[ωB97M-V//ωB97X-D3(BJ)] gaseous Ta(NEt2), name: (diethylamido)tantalum (remark: not a one-electron transition, so may not be a spectrum's first strong band): Ta 6s contribution to the orbital from which the electron is removed in vertical ionisation = 81 %, Ta 5d contribution to the orbital from which the electron is removed in vertical ionisation = 15 %, root-mean-square (RMS) radius of the orbital from which the electron is removed in vertical ionization = 1.9 Å
[r²SCAN+rVV10] bare TiN(100), reaction Ru(chd)(CO)3 → C9H7O3Ru* + H* (by C-H scission, with the H going to the surface's N; Ru(chd)(CO)3 = tricarbonyl(1,3-cyclohexadiene)ruthenium), 1.16 nm² cell (remark: this method missed its lab check on barriers): activation barrier from the adsorbed state = 1.32 eV, transition-state energy referenced to the reactants at infinite separation = -0.29 eV
[DFT (LDA)] rutile-structured TiO2 with 1 magnesium substituted for titanium and 1 missing oxygen atom per 8 formula units, single-domain epitaxial (001) film at 0 K, biaxial strain of +2%, fixed cell, most stable of the arrangements tested, Cm phase, ideal rutile frame with a ≤ b (remark: the same calculation in r2SCAN+rVV10 missed its lab check; functionals disagree on whether it's polar; undoped rutile TiO2 comes out much too soft): directionally averaged static relative permittivity εr = 83.4, out-of-plane static κ = 107, static εr (E ∥ a) = 71.5, static dielectric constant along b = 71.5, static dielectric constant along c = 107
[r²SCAN with semicore states] InGaZnO4 quenched into the amorphous state at 270 K ps⁻¹, In atom (bonded to 6 O at 2.10 to 2.33 Å), pristine, quenched model 3 (remark: such values missed their lab check, which had only other elements; a learned potential made the glass; the sign means little, as η is near 1): ¹¹⁵In nuclear quadrupole coupling constant (C_Q) = 173 MHz